compound  space group  functional  remark  magnetic moment [μB/atom]  measured
KSrRh4As4  Cmmm  r²SCAN  -  0.00  -
LiMg5Nb5O17(SO4)  P1  r2SCANh  -  0.00  -
Ca3Sc8In3S16  C2/m  r2SCAN+rVV10  -  0.00  -
GaZrTaO6  P321  r²SCAN  -  0.00  -
CuNb29N50  Amm2  r²SCAN  -  0.00  -
Ti7NbN8  Fm-3m  r²SCAN  -  0.00  -
ThPa2Te9  Pbcn  optB86b-vdW  -  0.00  -
KGaTa4Te4  Immm  r2SCAN+rVV10  -  0.00  -
NaGeSi2As3  P63/m  r2SCAN+rVV10  -  0.00  -
HgMnTeO6  P-31c  r2SCAN+U  the magnetic order is undecided  0.33  -
Hf5TaPd8  P4/mmm  r²SCAN  -  0.00  -
YCo  R-3m  r²SCAN  -  0.00  YCo (amorphous): saturation moment per atom = 0.3 μB (film, 4.2 K)